rock-salt ZnO doped with 25 at.% Mn (cation basis), zero pressure, one Zn36Mn12O48 SQS by HSE06 on r2SCAN+rVV10 geometries (remark: this method missed its lab check; a structure has almost no gap, so the k-mesh may be too coarse) => calculated band gap (counting any defect levels) 1.0 eV
polar o-HfO2 co-doped on the cation sublattice with Mg (3.12%) and Ta (6.25%), zero stress, single Hf29Ta2MgO64 SQS, homogeneous polarization switching via Pbcm, O ions crossing the cation planes by HSE06 on r2SCAN+rVV10 geometries => calculated band gap (at the transition state) 5.3 eV
anatase TiO2 co-doped with 1 B substituting for Ti and 1 interstitial H per 16 formula units, most stable of the configurations tested, unstressed, P1 space group by DD-PBE0 on r2SCAN+rVV10 geometries (remark: not checked against measurements) => calculated band gap 3.6 eV
P21/c ZrO2 with 3.12% of the cations replaced by Sr and 3.12% by Mo, zero pressure, one Zr30SrMoO64 SQS by DFT (LDA) (remark: not checked against measurements) => calculated band gap (counting any defect levels) 1.8 eV
polar o-ZrO2 co-doped on the cation sublattice with Y (12.5%) and W (6.25%), zero stress, single Zr26Y4W2O64 SQS, homogeneous polarization switching via the tetragonal phase by HSE06 on r2SCAN+rVV10 geometries (remark: the tetragonal structure is distorted) => calculated band gap (at the transition state) 4.0 eV
rock salt Zn0.67Mg0.33O with Sr on 16.7% of the cation sites, stress-free, one quasi-random Zn24Mg16Sr8O48 cell by DFT-r2SCAN (remark: the same calculation in HSE06 missed its lab check) => calculated band gap (counting any defect levels) 2.4 eV
P21/c monoclinic ZrO2 with 3.12% La and 3.12% Sc cation-site substitution and 1.56% compensating O-site vacancies, zero pressure, one Zr30LaScO63 SQS by HSE06 on r2SCAN+rVV10 geometries (remark: not checked against measurements) => calculated band gap (counting any defect levels) 4.9 eV
antipolar Pbca-HfO2 with 6.25% of the host cations replaced by lutetium and 1.56% of the oxygen sites left vacant to compensate, Hf30Lu2O63 SQS supercell, one configuration, matched to the polar phase's (111) plane at -2% biaxial strain, own lowest-energy orientation by HSE06 on r2SCAN+rVV10 geometries (remark: not checked against measurements) => calculated band gap (counting any defect levels) 4.9 eV